formula & space group & system & functional & unit-cell edge length a [Å] & c [Å] & volumetric mass density [g/cm^3] & nearest-neighbor distance averaged over all atoms [Å] & distance from oxygen to the closest atom in its first coordination shell [Å] & maximum distance from O to its first-shell neighbors [Å] & observed \\
\hline
Mg$_{2}$GeO$_{4}$ & P$\bar{3}$m1 & uniaxial strain ∥ [11$\bar{2}$0]: -0.8% & r²SCAN & 5.983 & 4.945 & 4.035 & 1.847 & 1.736 & 1.782 & unstrained Mg2GeO4 (olivine, Pnma): density 4.04 g/cm³ \\